First-principles data

1. amorphous SiBCN with 8 at.% H (Si28B24N54C8H10 model), reaction B-N + CH3OH → B-OCH3 + H-N of one molecule with one B-N bond, at one 1.43 Å bond picked as typical, with the attacked B bonded to 2 N and 1 C, and the leaving N to 2 B and 1 Si at angles of 107° and 120° to the bond, in the product: r²SCAN+rVV10 (remark: the glass is a bond-switching model; other bonds change too; the attacked bond doesn't fully break) leaving-group distance d(B–N_lg) at the attacked B 1.68 Å, distance between the attacked B and the O of the molecule 1.56 Å, separation of the migrating hydrogen from the molecule-derived oxygen 2.28 Å, N···H distance (leaving atom to transferred atom) 1.02 Å